a-InGaZnO4 (cooling rate 3 K/ps), O atom (bonded to 1 In and 2 Ga; 3.28 Å from the defect) at an O vacancy holding two H (charge +2; as one H on metal and a hydroxyl; the missing O was bonded to 2 In and 1 Ga; nearest metals Ga at 1.9 Å, In at 2.0 Å, In at 2.3 Å, Ga at 3.3 Å and Zn at 3.6 Å) / r2SCAN (remark: not checked against measurements; a learned potential made the glass; without the cell's charged background, about 0.2 eV higher per unit of positive charge; with the core hole its sign may differ) / initial-state O 1s core-level binding energy shift relative to the O average in the defect-free film 0.13 eV / initial-state ΔBE(O 1s) vs. the same atom without the defect 0.00 eV